DFT results

At the DFT-PBEsol level, orthorhombic Sr₂CdBi₂ (Cmc2₁) shows a shear modulus (Hill average) of 16.37 GPa, a Young's modulus (Hill average) of 41.36 GPa, a Poisson's ratio (Hill average) of 0.263, a longitudinal speed of sound in a polycrystal of 2.724 km/s, a transverse speed of sound in a polycrystal of 1.544 km/s and an elastic Debye temperature of 157.6 K.
According to DFT (r2SCAN), cubic Sr₃AsBr₃ (Pm3̄m) has a mean electron mass of 0.41 m_e.
According to MACE-MPA-0 (machine-learned potential), In3AlSb2As2 (Pmm2) has a longitudinal speed of sound in a polycrystal of 3.799 km/s, a transverse speed of sound in a polycrystal of 1.973 km/s and an elastic Debye temperature of 208.9 K.
At the BEEF-vdW level, cubic TiCo₃B (Pm3̄m) (using the ZrCo₃B cell parameters) shows a lowest optical phonon at the zone centre (negative if imaginary) of 112.5 cm⁻¹.
According to hybrid DFT (HSE06), trigonal GeBi₄STe₆ (P3̄m1) has a calculated band gap of 0.78 eV.
According to DFT-PBEsol, Mo2Co (I4/mcm) has a volume of 13.6 Å³/atom.
According to DFT-PBEsol, tetragonal FeCuN (P4/nmm) (under 4 GPa) has a net moment of 0.65 μB/atom.
At the BEEF-vdW level, tetragonal TaNb₂Mo₂Rh (I4mm) shows a calculated band gap of 0.00 eV.
At the AM05 level, orthorhombic Rb₂Pd₃Se₄ (Fmmm) shows a volume of 27.7 Å³/atom.
At the r2SCAN0 level, palladinite (palladium monoxide) (+3% strain applied along the [001] axis) shows an energy relative to the unstrained cell of 9.599 meV/atom and a uniaxial stress, positive in tension of 7.987 GPa.
According to hybrid DFT (HSE06), orthorhombic BeCdSeTe (Pmm2) (+1% biaxial strain parallel to (100)) has a lattice constant a of 4.015 Å, a lattice constant b of 4.171 Å, a lattice constant c of 6.123 Å, a density of 5.311 g/cm³, a mean distance to the nearest neighbour of 2.450 Å and a shortest distance from Te to its first shell of neighbours of 2.477 Å.
At the HISS level, rhombohedral La₂InFeO₆ (R3̄) (using the La₂GaFeO₆ cell parameters) shows a net moment of 0.50 μB/atom.
According to DFT (LDA), TaZrWSi6 (Fmm2) has a volume of 14.4 Å³/atom.
At the DFT (LDA) level, orthorhombic GaAlAsSb (Pmm2) (-2.4% biaxial (001) strain at constant perpendicular cell length) shows an energy relative to the unstrained cell of 14.46 meV/atom and a mean in-plane stress, positive in tension of -3.947 GPa.
According to DFT (r2SCAN), tetragonal TiPS (P4/nmm) has a resistivity times mean free path, ρλ (along c) of 43.16 10⁻¹⁶ Ω m².
At the hybrid DFT (HSE06) level, orthorhombic VPt₅ (Cmmm) shows a net moment of 0.17 μB/atom.